Simulation summary

Compound & Space group & Case & Functional & Remark & Defect formation energy [eV] \\
\hline
ordered Sn$_{0.5}$Ge$_{0.5}$Si$_2$N$_4$ & I$\bar{4}$, no. 82 & neutral Sn monovacancy (V$_\text{Sn}$), 56-atom cell, from the pure elements & r2SCAN meta-GGA & - & 7.38 \\
Y$_2$Au$_3$Al$_4$Sn & P$\bar{4}$m2, no. 115 & neutral Al on the Y site (Al$_\text{Y}$), 40-atom cell, from the pure elements & optB88-vdW & doubtful: it includes the strain energy of another functional's geometry & 3.29 \\
TiV$_3$O$_8$ & Pm, no. 6 & neutral vanadium monovacancy (v$_\text{V}$) (site 1 of 3), 24-atom cell, from the pure elements & r2SCAN meta-GGA & - & 5.62 \\
Ta$_2$Mn$_3$Ge & P6$_3$/mmc, no. 194 & neutral Ta monovacancy (V$_\text{Ta}$), 36-atom cell, from the pure elements & r²SCAN+rVV10 & - & 4.38 \\
NbMoPt14 & P4/mmm & neutral Pt vacancy (site 5 of 5), 32-atom cell, from the pure elements & r2SCAN meta-GGA & - & 1.32 \\
ordered YSc$_{1.5}$In$_{0.5}$N$_3$ & P2/m, no. 10 & neutral N monovacancy (V$_\text{N}$) (next to 2 Sc and 4 Y), 24-atom cell, from the pure elements & r2SCAN meta-GGA & - & 4.29 \\
ordered PtSe$_{1.6}$Te$_{0.4}$ & P3m1, no. 156 & neutral Se monovacancy (V$_\text{Se}$) (site 8 of 8), 45-atom cell, from the pure elements & r2SCAN meta-GGA & doubtful: it includes the strain energy of another functional's geometry & 1.67 \\
Ga$_3$BN$_2$As$_2$ & Cm, no. 8 & neutral As monovacancy (V$_\text{As}$) (next to 2 B and 2 Ga), 32-atom cell, from the pure elements & r2SCAN meta-GGA & - & 2.48 \\
WTi$_2$VC$_4$ & R$\bar{3}$m, no. 166 & neutral C monovacancy (v$_\text{C}$) (next to 3 Ti and 3 V), 32-atom cell, from the pure elements & TM & doubtful: it includes the strain energy of another functional's geometry & 0.61 \\
Ga$_6$P$_2$As$_3$Sb & Pmm2, no. 25 & neutral interstitial As (As$_\text{i}$), 24-atom cell, from the pure elements & r2SCAN meta-GGA & - & 3.34 \\
MoSTe & P3m1, no. 156 & neutral Mo on the Te site (Mo$_\text{Te}$) (site 1 of 3), 36-atom cell, from the pure elements & DFT-LDA & doubtful: it includes the strain energy of another functional's geometry & 3.98 \\
Ga$_2$AlP$_3$ & Pm, no. 6 & neutral Al monovacancy (V$_\text{Al}$) (site 1 of 2), 24-atom cell, from the pure elements & r2SCAN meta-GGA & - & 5.17 \\
ordered In$_{0.8}$Ga$_{0.2}$As$_{0.6}$Sb$_{0.4}$ & Cm, no. 8 & neutral Sb monovacancy (V$_\text{Sb}$) (next to 1 Ga and 3 In), 30-atom cell, from the pure elements & r2SCAN meta-GGA & - & 2.00 \\
CuSnBiSe$_3$ & P2$_1$/m, no. 11 & neutral Cu on the Sn site (Cu$_\text{Sn}$), 24-atom cell, from the pure elements & HSE06 hybrid DFT & doubtful: it includes the strain energy of another functional's geometry & 1.06 \\
ScMo$_2$Al$_4$ & I4/mmm, no. 139 & neutral Mo monovacancy (V$_\text{Mo}$), 28-atom cell, from the pure elements & HSE06 hybrid DFT & doubtful: it includes the strain energy of another functional's geometry & 2.23 \\
La$_2$Pt$_8$P & Cm, no. 8 & neutral La on the Pt site (La$_\text{Pt}$) (site 2 of 5), 33-atom cell, from the pure elements & PET-MAD-S 1.6 (machine-learned potential) & - & 2.33 \\
portlandite (CaH$_2$O$_2$) & - & neutral Ca monovacancy (V$_\text{Ca}$), 45-atom cell, from the pure elements & r²SCAN+D3(BJ) & - & 11.30 \\
ordered Sn$_{0.5}$Ge$_{0.25}$Si$_{0.25}$ & Ama2, no. 40 & neutral Si on the Ge site (Si$_\text{Ge}$), 32-atom cell, from the pure elements & optPBE-vdW & doubtful: it includes the strain energy of another functional's geometry & 0.15 \\
RhAu$_2$Zn$_3$ & P4/mmm, no. 123 & neutral Zn monovacancy (V$_\text{Zn}$) (14-fold site), 24-atom cell, from the pure elements & AM05 & doubtful: it includes the strain energy of another functional's geometry & 1.63 \\
NbNiSi2 & P4/nmm & neutral Si vacancy (8-fold site), 32-atom cell, from the pure elements & GGA-PBEsol & - & 2.68 \\
ScIrNiIn & F-43m & neutral Sc-on-Ir antisite, 32-atom cell, from the pure elements & rMS-RPBEl & doubtful: it includes the strain energy of another functional's geometry & 1.96 \\
NbMoSn$_2$S$_8$ & Pmm2, no. 25 & neutral Nb on the Sn site (Nb$_\text{Sn}$) (site 2 of 2), 24-atom cell, from the pure elements & LAK & doubtful: it includes the strain energy of another functional's geometry & -3.24 \\
Ga$_5$AlN$_5$As & P3, no. 143 & neutral N monovacancy (V$_\text{N}$) (site 3 of 3), 36-atom cell, from the pure elements & r2SCAN meta-GGA & - & 3.22 \\
TiWMoAl & F$\bar{4}$3m, no. 216 & neutral Ti on the Al site (Ti$_\text{Al}$), 32-atom cell, from the pure elements & GGA-PBEsol & - & -0.53 \\